Computed values

amorphous Ga-Zn oxide (Ga:Zn = 2:1), Ga atom (neighbours O at 1.83, 1.86 and 1.87 Å; H at 1.57 Å; nearest metal Ga at 2.98 Å; 1.57 Å from the defect) at an O vacancy holding one H (charge -1; as H on metal; the missing O was bonded to 2 Ga and 1 Zn; nearest metals Ga at 1.7 Å, Zn at 2.0 Å, Ga at 2.5 Å, Zn at 3.0 Å and Ga at 3.1 Å) by r²SCAN (remark: not checked against measurements; a learned potential made the glass; metals trap two of the electrons; without the cell's charged background, about 0.2 eV higher per unit of positive charge; with the core hole its sign may differ) -> Ga 1s BE shift (initial state only) vs. mean Ga BE of the defect-free film 0.07 eV, initial-state Ga 1s core-level binding energy shift relative to the same atom in the defect-free structure 0.25 eV
amorphous In-Ga oxide (In:Ga = 1:5), Ga atom (bonded to 4 O; 1.90 Å from the defect) at an O vacancy with two H 4.2 and 7.2 Å away (charge +2; as one H on metal and a hydroxyl; the missing O was bonded to 3 Ga; the metals nearest to the vacant site are Ga at 1.9 Å, Ga at 2.2 Å, Ga at 2.3 Å, Ga at 3.0 Å and Ga at 3.0 Å) by r²SCAN (remark: not checked against measurements; a learned potential made the glass; without the cell's charged background, about 0.2 eV higher per unit of positive charge; with the core hole its sign may differ) -> Ga 1s BE shift (initial state only) vs. mean Ga BE of the defect-free film 0.43 eV, initial-state Ga 1s core-level binding energy shift relative to the same atom in the defect-free structure 0.48 eV
amorphous Ga2O3, Ga atom (bonded to 4 O; 3.03 Å from the defect) at an O vacancy (charge +2; the missing O was bonded to 3 Ga; nearest metals Ga at 2.4 Å, Ga at 2.7 Å, Ga at 2.8 Å, Ga at 3.0 Å and Ga at 3.0 Å) by r²SCAN (remark: not checked against measurements; a learned potential made the glass; without the cell's charged background, about 0.2 eV higher per unit of positive charge; with the core hole its sign may differ) -> Ga 1s BE shift (initial state only) vs. mean Ga BE of the defect-free film -0.27 eV, initial-state Ga 1s core-level binding energy shift relative to the same atom in the defect-free structure -0.19 eV
amorphous In-Ga-O with In:Ga = 1:1, Ga atom (bonded to 4 O; 3.98 Å from the defect) (the lower in shift of 2 such) at an O vacancy (charge 0; the missing O was bonded to 1 In and 2 Ga; nearest metals Ga at 1.5 Å, Ga at 1.7 Å, In at 2.3 Å, In at 3.5 Å and In at 3.6 Å) by r²SCAN (remark: not checked against measurements; a learned potential made the glass; with the core hole its sign may differ) -> Ga 1s BE shift (initial state only) vs. mean Ga BE of the defect-free film 0.20 eV, initial-state Ga 1s core-level binding energy shift relative to the same atom in the defect-free structure 0.06 eV
amorphous Ga-Zn-O with Ga:Zn = 1:1, Ga atom (bonded to 4 O; 3.97 Å from the defect) at an O vacancy holding two H (charge 0; as two H on metals; the missing O was bonded to 2 Ga and 1 Zn; nearest metals Ga at 1.7 Å, Ga at 2.9 Å, Ga at 3.1 Å, Zn at 3.6 Å and Ga at 3.7 Å) by r²SCAN (remark: not checked against measurements; a learned potential made the glass; includes a lasting rearrangement of the glass; with the core hole its sign may differ) -> Ga 1s BE shift (initial state only) vs. mean Ga BE of the defect-free film -0.26 eV, initial-state Ga 1s core-level binding energy shift relative to the same atom in the defect-free structure 0.07 eV
InGaZnO4 with an amorphous structure, Ga atom (bonded to 4 O; 3.70 Å from the defect) at an O vacancy holding one H (charge -1; as H on metal; the missing O was bonded to 1 Ga and 3 Zn; nearest metals Zn at 1.6 Å, Zn at 1.8 Å, Ga at 1.9 Å, Zn at 2.0 Å and In at 3.4 Å) by r²SCAN (remark: not checked against measurements; a learned potential made the glass; metals trap two of the electrons, and in HSE06 such forms are almost never as stable as charge +1; without the cell's charged background, about 0.2 eV higher per unit of positive charge; with the core hole its sign may differ) -> Ga 1s BE shift (initial state only) vs. mean Ga BE of the defect-free film -0.28 eV, initial-state Ga 1s core-level binding energy shift relative to the same atom in the defect-free structure -0.18 eV